DFT results

L12 In3Yb(111) surface, 10.5 Å thick film by DFT (r2SCAN) (remark: doubtful) => average distance from each atom to its closest neighbor 3.217 Å, min. internuclear distance 3.189 Å
Ag2S3Si (space group #36) by HSE12s => electron effective mass m* 0.25 m_0
Al2N4ScY (space group #12), neutral yttrium on the scandium site, 32 atoms per supercell, pure elements as reference by SevenNet-l3i5 (machine-learned potential) => E_f 1.1 eV
α-cobalt(0001) surface (space group #194), 6.0 Å thick film by PBEsol+SOC => WF 5.1 eV [experiment: work function = 5.2 eV (single crystal, (0001) face, angle-resolved photoemission)]
BiMg5(10-10) surface (space group #189), 4.8 Å thick film by DFT (r2SCAN) (remark: doubtful) => DOS near EF (about ±0.2 eV) 0.717 states/eV per atom
BaINaO6Sr (space group #216) by MACE-MPA-0 (machine-learned potential) (remark: doubtful: the cell and its end members may not have kept one structure) => formation energy referenced to the Fm-3m phases of NaBa2O6I and NaSr2O6I 6.130 meV/atom
TaNbWMo (space group P4mm), (110) surface, 6.8 Å film by DFT (r2SCAN) => surface energy 3.0 J/m2
Cd2Zn3S2Se3 (space group Imm2), (100) surface, 8.0 Å film by HISS => ionization energy 6.6 eV
HfSi (space group Fm-3m) by DFT (LDA) => bulk modulus B0 136 GPa
CsNbTe4Tl2(001) surface (space group #121), 13.5 Å thick film by DFT (PBEsol) => electron affinity 3.7 eV
HfNi2Si2 (space group #139), bismuth at the hafnium position, on 1 of 5 sublattice sites by vdW-DF2 => substitution energy 4.0 eV
KNa2P(010) surface (space group #59), 6.4 Å thick film by HSE12 => electron affinity 1.9 eV
BaPt2Zn4, (100) film, about 8 Å thick (on the ordered crystal's own axes) by DFT (PBEsol) => WF 3.9 eV
CaGa5Sc4(110) surface (space group #123), 7.1 Å thick film by DFT (r2SCAN) (remark: doubtful) => DOS near EF (about ±0.2 eV) 0.763 states/eV per atom
Ag2O4SiZn (space group #82) by MS0 => calculated E_gap 0.7 eV
Au2N4SeTe (space group #1) by OFR2 => orientationally averaged effective hole mass (harmonic average) 1.699 m_0